Computed values

Compound, System, Theory, Remark, Standard Gibbs energy change at 25 °C [kJ/mol]
"aqueous conversion of [Sc(SO4)2(H2O)4]⁻ (pentagonal bipyramidal, singlet, ligand bound by 3 sulfuryl O) to [Sc(SO4)2(H2O)3]⁻ (pentagonal bipyramidal, singlet, ligand bound by 4 sulfuryl O)", "balanced by liquid water; ligand, in any protonation state: sulfate", LC-ωPBE-D3(BJ)/SMD//B3LYP-D4 with no outer waters, not checked against measurements, -11.9